{"formula": "A-site-ordered perovskite LaCu3Fe4O12", "xc": "r2SCAN+U", "computed band gap Eg [eV]": 1.04}
{"formula": "silicon-I", "case": "substitutional sulfur impurity neighboring the nitrogen interstitial (S_Si–N_i)", "xc": "HSE06", "E_bind for EF at the VBM (positive means attraction) [eV]": 0.82, "E_bind for EF at midgap (positive means attraction) [eV]": 1.86, "E_bind for EF at the CBM (positive means attraction) [eV]": 1.39, "E_bind for neutral pair from neutral constituents (positive means attraction) [eV]": 1.67}
{"formula": "alpha-cristobalite germanium dioxide", "case": "lithium interstitial (Li_i), at the allowed chemical potentials that minimize its formation energy", "xc": "r2SCAN with HSE06 band edges", "remark": "further charges may be stable", "formation energy with the Fermi level at midgap [eV]": -0.75}
{"formula": "ε-bismuth oxide(110) surface", "case": "outermost layer BiO, subsurface BiO and 2 O, from the bulk band edges", "xc": "HSE06", "ionisation energy [eV]": 5.69}
{"formula": "Sr3GaN3", "sg": "#176", "case": "hydrogen interstitial (H_i), at the allowed chemical potentials that minimize its formation energy", "xc": "r2SCAN with HSE06 band edges", "charge-state +1 formation energy (EF at the VB maximum) [eV]": -0.95, "charge-state 0 formation energy (EF at the VB maximum) [eV]": 0.45, "charge-state -1 formation energy (EF at the VB maximum) [eV]": 2.02}
{"formula": "α-alumina", "sg": "#167", "case": "substitutional germanium on the aluminum site neighboring substitutional hafnium on the aluminum site (Ge_Al–Hf_Al)", "xc": "r2SCAN", "lowest calculated energy vs. the NN pair (charge +2, separation 3.85 Å) [eV]": 0.00}
{"formula": "Nb8Ru(110) surface", "sg": "#139", "case": "outermost layer 3 Nb, subsurface 3 Nb", "xc": "r2SCAN", "WF [eV]": 4.67}
{"formula": "Mg7Zr", "sg": "I4/mmm", "case": "(001) surface, ending in 2 Mg over MgZr", "xc": "r2SCAN", "WF [eV]": 3.05}
{"formula": "lutetium pyrogermanate (Lu2Ge2O7)", "sg": "#2", "case": "lutetium on the germanium site (Lu_Ge), 2i Wyckoff site with reduced coordinates (0.23, 0.94, 0.35)", "xc": "r2SCAN with HSE06 band edges", "PL FWHM (300 K, electron capture, initial charge 0) [eV]": 0.71}
{"formula": "TmRuB2(001) surface", "sg": "#62", "case": "outermost layer Ru, subsurface Tm", "xc": "r2SCAN", "surface formation energy [J/m2]": 2.69}
{"formula": "Ag2ZrF6(101) surface", "sg": "#136", "case": "outermost layer AgF, subsurface F", "xc": "r2SCAN", "displacement of surface fluorine atoms away from the middle of the slab [Å]": -0.25, "displacement of surface silver atoms away from the middle of the slab [Å]": -0.46}
{"formula": "La3MnAlS7", "sg": "P63", "case": "(10-10) surface, ending in half a plane of Mn over S", "xc": "r2SCAN", "surface formation energy [J/m2]": 0.76}